Calculated properties

Calculations on the band of the antisymmetric Si-Cl stretch of Cl bonded to Si (2 modes per cell) at the reacting site after the step O-H* + Si(nPr)Cl3 → O-SiCl3* + C3H8 on Q³ α-cristobalite SiO2(101) surface (4.9 SiOH nm⁻²) (1.6 nm² cell) with PBEsol (remark: not checked against measurements; the product may have lower forms) yield an IR band intensity per simulation cell (electric field along the surface normal) of 2.0 km/mol.
With HSE06-D3(BJ), we obtain for the band of the Al-N stretch of NH2 bonded to Al and Hf (mixed with the antisymmetric Al-N stretch of NH bonded to three Al; one mode per cell) at the reacting site after the step N-H* + HfCl4 → N-HfCl3* + HCl on (10-10) face of AlN whose topmost Al atoms each carry one NH2 and whose topmost N atoms each carry one H (0.9 nm² cell) (remark: not checked against measurements; this method's intensities are noisy here, and weak ones by twofold or more; the product may have lower forms) an IR band intensity per simulation cell (electric field along the surface normal) of 8.7 km/mol.
With r²SCAN+rVV10, we obtain for the band of the S-H stretch of weakly hydrogen-bonded SH2 bonded to Zn (the highest in wavenumber of 3 such; one mode per cell) at the reacting site before the step S-H* + SiMe3(NMe2) → S-SiMe3* + HNMe2 on H2S/zb-ZnS(110) (one molecule per top-layer Zn, 1/3 dissociated into SH and H) (1.2 nm² cell) (remark: not checked against measurements) an IR band intensity per simulation cell (electric field along the surface normal) of 15 km/mol.
With rev-vdW-DF2, we obtain for the band of the bend of SiH bonded to two Cl and Si (the lower in wavenumber of 2 such; one mode per cell) at the reacting site after the step SiH2Cl2(g) → SiHCl2* + H* (at an adatom and the nearest rest atom (bare Si and bare Si)) on clean Si(111) 2×2 adatom reconstruction (1.5 nm² cell) (remark: not checked against measurements; the product may have lower forms) an IR band intensity per simulation cell (electric field along the surface normal) of 100 km/mol.
Calculations on the band of the rock of NH2 bonded to two Mo (mixed with the twist of NH2 bonded to two Mo; 2 modes per cell) at the reacting site after the step N2H4 → NH2* + NH2* (N2H4 dissociates at its N-N bond) on uncovered (110) face of molybdenum (1.1 nm² cell) with PBEsol (remark: not checked against measurements; the product may have lower forms) yield an IR band intensity per simulation cell (electric field along the surface normal) of 0.1 km/mol.
Calculations on the band of the bend of GeH bonded to Ge and two Si (2 modes per cell) at the reacting site after the step O-H* + Hf(NMe2)4 → O-Hf(NMe2)3* + HNMe2 on Si0.5Ge0.5(100) with each dimer bearing OH at its Si end and H at its Ge end, on alternating sides from dimer to dimer along the row (1.2 nm² cell) with PBEsol (remark: not checked against measurements; one random arrangement of the alloy; the product may have lower forms; rough, from few k-points) yield a sum of the two in-plane components of the infrared intensity per cell of 790 km/mol.
Calculations on the band of the O-H stretch of OH bonded to Hf (one mode per cell) at the reacting site after the step O-H* + O-Hf(OH)3* → (O)2Hf(OH)2* + H2O (earlier: HfCl4 binds at O-H and loses Cl as HCl, then H2O replaces the grafted group's Cl with OH, releasing HCl (three times)) on hydroxylated monoclinic HfO2(-111) with terminal and bridging OH densities of 2.3 and 2.3 nm⁻² respectively (1.3 nm² cell) with PBEsol (remark: not checked against measurements; the product may have lower forms) yield an IR band intensity per simulation cell (electric field along the surface normal) of 96 km/mol.
With PBEsol, we obtain for the band of the twist of CH2 bonded to C and Si (mixed with the rock of CH3 bonded to C; the lower in wavenumber of 2 such; one mode per cell) at the reacting site after the step N-H* + Si(nPr)Cl3 → N-Si(nPr)Cl2* + HCl on β-phase Si3N4 (0001) surface with areal densities of 6.0 NH2/nm² and 6.0 NH/nm² (1.5 nm² cell) (remark: not checked against measurements; the product may have lower forms; rough, from few k-points) a sum of the two in-plane components of the infrared intensity per cell of 7.9 km/mol.
With rev-vdW-DF2, we obtain for the band of the skeletal bend at C bonded to two C, Co and N (the 3rd highest in wavenumber of 3 such; one mode per cell) at the reacting site after the step aniline → NHPh* + H* (aniline dissociates at a bond to H) on uncovered (0001) face of cobalt (0.8 nm² cell) (remark: not checked against measurements; the product may have lower forms) an IR band intensity per simulation cell (electric field along the surface normal) of 0.7 km/mol.
Calculations on the band of the rock of CH3 bonded to Si (mixed with the antisymmetric Si-C stretch of CH3 bonded to Si; the 3rd highest in wavenumber of 3 such; 2 modes per cell) at the reacting site after the step SiMe3(NMe2) → SiMe3* + NMe2* on clean (010) surface of the β polymorph of Ga2O3 (1.4 nm² cell) with PBEsol (remark: not checked against measurements; the product may have lower forms) yield an IR band intensity per simulation cell (electric field along the surface normal) of 1.1 km/mol.
With PBEsol, we obtain for the band of the bend of PH bonded to Ga, In and P (the higher in wavenumber of 2 such; one mode per cell) at the reacting site before the step Zn(CH3)2(g) + H* → ZnCH3* + CH4(g) (at a surface P atom; with one H on each dimer) on H/In0.5Ga0.5P(001)-2×2 (1.3 nm² cell) (remark: not checked against measurements) an IR band intensity per simulation cell (electric field along the surface normal) of 0.1 km/mol.
With r²SCAN+rVV10, we obtain for the band of the in-plane vibration of H bonded to three Rh (one mode per cell) at the reacting site before the step C5H5* + H* → CpH (earlier: CpH dissociates at a bond to H) on bare Rh(111) (1.0 nm² cell) (remark: not checked against measurements) an IR band intensity per simulation cell (electric field along the surface normal) of 0.3 km/mol.
Calculations on the band of the rock of CH3 bonded to N (2 modes per cell) at the reacting site after the step NMe2* → NMe* + CH3* (earlier: NMe2 is adsorbed alone) on uncovered (0001) face of ruthenium (1.0 nm² cell) with r²SCAN+rVV10 (remark: not checked against measurements; the product may have lower forms) yield an IR band intensity per simulation cell (electric field along the surface normal) of 0.0 km/mol.
Calculations on the band of the Si-H stretch of SiH3 bonded to O (the 3rd highest in wavenumber of 3 such; one mode per cell) at the reacting site after the step O-H* + SiH3(NiPr2) → O-SiH3* + HNiPr2 on amorphous InGaZnO4 surface model (OH coverage = 6.9 nm⁻²) (1.2 nm² cell) with rev-vdW-DF2 (remark: not checked against measurements; one small patch, and a learned potential made the glass; the product may have lower forms) yield an IR band intensity per simulation cell (electric field along the surface normal) of 1.2 km/mol.
With rev-vdW-DF2, we obtain for the band of the Mo-O stretch of O bonded to two Cu and Mo (one mode per cell) at the reacting site after the step MoO2Cl2 → MoO2Cl* + Cl* on uncovered (100) face of copper (1.0 nm² cell) (remark: not checked against measurements; the product may have lower forms) an IR band intensity per simulation cell (electric field along the surface normal) of 0.2 km/mol.
With rev-vdW-DF2, we obtain for the band of the antisymmetric C-H stretch of CH2 bonded to C and N (the higher in wavenumber of 2 such; 2 modes per cell) at the reacting site after the step Hf(NEtMe)4 → Hf(NEtMe)3* + NEtMe* on p(2×2) buckled-dimer reconstruction of clean Ge(100) (1.3 nm² cell) (remark: not checked against measurements; the product may have lower forms) an IR band intensity per simulation cell (electric field along the surface normal) of 2.0 km/mol.
With PBEsol, we obtain for the band of the antisymmetric deformation of CH3 bonded to Ir (mixed with the antisymmetric deformation of CH3 bonded to Ga; 2 modes per cell) at the reacting site after the step GaMe3 → GaMe2* + Me* on uncovered (111) face of iridium (1.0 nm² cell) (remark: not checked against measurements; the product may have lower forms) an IR band intensity per simulation cell (electric field along the surface normal) of 0.4 km/mol.